Li$_{2}$BaSiSSe$_{3}$ in No. 8, Cl$_\text{Se}$ (site 1 of 2), site fraction 1/12
functional: GGA-PBEsol
net magnetic moment of the simulation cell (spin only): 1 μB
largest single-site spin moment (m$_{max}$): 0.246 μB

calcium ruthenium silver oxide (Ca$_{2}$RuAgO$_{6}$) in No. 146, neutral V$_\text{Ag}$, supercell of 40 atoms
functional: GGA-PBEsol
net magnetic moment of the simulation cell (spin only): 3 μB
largest single-site spin moment (m$_{max}$): 0.506 μB

YGe2NbO8 in I-4m2, Fe substituting for Ge (site 1 of 2), 1 in 6
functional: LAK
remark: doubtful
net magnetic moment of the simulation cell (spin only): 4 μB

Mg$_{3}$Cd$_{3}$S$_{5}$Te in No. 8, As$_\text{S}$ (site 3 of 5), site fraction 1/15
functional: r²SCAN
remark: doubtful
net magnetic moment of the simulation cell (spin only): 0.000 μB
largest single-site spin moment (m$_{max}$): 0.177 μB

hafnium tin selenide (HfSnSe$_{4}$) in No. 164, As$_\text{Se}$ (next to 3 Sn), site fraction 1/16
functional: r²SCAN+rVV10
remark: doubtful: the moment doesn't fit the electron count, so bands are partly filled on this k-mesh
net magnetic moment of the simulation cell (spin only): 0.778 μB
largest single-site spin moment (m$_{max}$): 0.188 μB

manganese tin sulfide (Mn$_{3}$Sn$_{2}$S$_{2}$) in No. 166, neutral V$_\text{Mn}$, supercell of 28 atoms
functional: GGA-PBEsol
remark: doubtful: the moment doesn't fit the electron count, so bands are partly filled on this k-mesh
net magnetic moment of the simulation cell (spin only): 20.81 μB
largest single-site spin moment (m$_{max}$): 1.980 μB

copper antimonide (Cu$_{11}$Sb$_{3}$) in No. 6, Co$_\text{Cu}$ (site 6 of 6), site fraction 1/22
functional: r²SCAN
remark: doubtful
net magnetic moment of the simulation cell (spin only): 1.898 μB

Ti4SnTe8 in I-4m2, neutral Ti-on-Te antisite (3-fold site), 26-atom cell
functional: HSE03
net magnetic moment of the simulation cell (spin only): 10.25 μB
largest single-site spin moment (m$_{max}$): 1.754 μB

stannite Cu2HgSiTe4 in I-42m, Nb substituting for Cu, 1 in 8
functional: GGA-PBEsol
remark: doubtful: the moment doesn't fit the electron count, so bands are partly filled on this k-mesh
net magnetic moment of the simulation cell (spin only): 0.593 μB
largest single-site spin moment (m$_{max}$): 0.454 μB

kesterite Cu2ZnGeS4 in I-4, Ir substituting for Zn, 1 in 4
functional: GGA-PBEsol
net magnetic moment of the simulation cell (spin only): 1.028 μB
largest single-site spin moment (m$_{max}$): 0.417 μB

chalcopyrite CdSiP$_{2}$, Ta$_\text{Cd}$, site fraction 1/10
functional: r²SCAN+rVV10
net magnetic moment of the simulation cell (spin only): 1 μB
largest single-site spin moment (m$_{max}$): 0.432 μB

Mg$_{2}$Zn$_{4}$S$_{3}$Se$_{3}$ in No. 8, neutral V$_\text{Zn}$ (site 4 of 4), supercell of 24 atoms
functional: SCAN+rVV10
remark: doubtful: the moment doesn't fit the electron count, so bands are partly filled on this k-mesh
net magnetic moment of the simulation cell (spin only): 1.664 μB
largest single-site spin moment (m$_{max}$): 0.298 μB

H$_{2}$HgNCl in No. 51, neutral N$_\text{i}$, supercell of 40 atoms
functional: PBEsol+D3(BJ)
net magnetic moment of the simulation cell (spin only): 1 μB
largest single-site spin moment (m$_{max}$): 0.421 μB

SrSbO$_{2}$Cl in No. 63, neutral V$_\text{Sb}$, supercell of 30 atoms
functional: LAK
net magnetic moment of the simulation cell (spin only): 1 μB
largest single-site spin moment (m$_{max}$): 0.138 μB

gallium aluminum sulfide (GaAlS$_{3}$) in No. 155, neutral V$_\text{Al}$, supercell of 70 atoms
functional: GGA-PBEsol
remark: doubtful: the moment doesn't fit the electron count, so bands are partly filled on this k-mesh
net magnetic moment of the simulation cell (spin only): 1.557 μB
largest single-site spin moment (m$_{max}$): 0.162 μB

β-MgMoO$_{4}$ in No. 12, Cu$_\text{Mg}$ (site 1 of 2), site fraction 1/4
functional: r²SCAN
net magnetic moment of the simulation cell (spin only): 1 μB
largest single-site spin moment (m$_{max}$): 0.722 μB

titanium gallium carbide (Ti$_{6}$Ga$_{2}$C) in No. 225, Si$_\text{Ga}$, site fraction 1/8
functional: GGA-PBEsol
remark: doubtful
net magnetic moment of the simulation cell (spin only): 4.716 μB

antifluorite Na$_{2}$Se, neutral H$_\text{i}$, supercell of 24 atoms
functional: GGA-PBEsol
net magnetic moment of the simulation cell (spin only): 1 μB
largest single-site spin moment (m$_{max}$): 0.147 μB

SiO$_{2}$ in No. 19, Zn$_\text{Si}$ (site 2 of 2), site fraction 1/8
functional: r²SCAN
net magnetic moment of the simulation cell (spin only): 2 μB
largest single-site spin moment (m$_{max}$): 0.552 μB

anhydrous phase B-type Mg$_{14}$Ge$_{5}$O$_{24}$, neutral V$_\text{Mg}$ (site 6 of 6), supercell of 86 atoms
functional: vdW-DF
net magnetic moment of the simulation cell (spin only): 2 μB
largest single-site spin moment (m$_{max}$): 0.487 μB

PbFCl-type CaHCl in No. 129, O$_\text{Cl}$, site fraction 1/16
functional: optPBE-vdW
net magnetic moment of the simulation cell (spin only): 0.998 μB
largest single-site spin moment (m$_{max}$): 0.614 μB

GaAl2BN4 in I-4, Ge substituting for Ga, 1 in 5
functional: DFT-LDA
remark: doubtful
net magnetic moment of the simulation cell (spin only): 0.001 μB
largest single-site spin moment (m$_{max}$): 0.000 μB

Na2HgBr4 in Cmmm, neutral Na vacancy, 28-atom cell
functional: r²SCAN+D4
net magnetic moment of the simulation cell (spin only): 1 μB
largest single-site spin moment (m$_{max}$): 0.092 μB

lanthanum molybdenum oxide (La$_{2}$MoO$_{6}$) in No. 14, neutral La$_\text{i}$, supercell of 36 atoms
functional: r²SCAN+rVV10
net magnetic moment of the simulation cell (spin only): 1 μB
largest single-site spin moment (m$_{max}$): 0.525 μB